Simulation summary

## AlF3 in amorphous form, reaction Al* + 3 F* + 2 HBr(g) → Al vacancy + AlFBr2(g) + 2 HF(g) at a top Al atom (originally bonded to 5 F), 1.39 nm² cell
ωB97M-V//r2SCAN+rVV10 results
remark: r2SCAN+rVV10 missed its lab check on which materials etch; one site of one small amorphous model
overall reaction energy per atom removed: 4.63 eV

## HfF4(100), reaction Hf* + 4 F* + 3 HCl(g) → Hf vacancy + HfFCl3(g) + 3 HF(g) at a top Hf atom (originally bonded to 6 F), 1.52 nm² cell
r2SCAN+rVV10 results
remark: this method missed its lab check on which materials etch
overall reaction energy per atom removed: 4.21 eV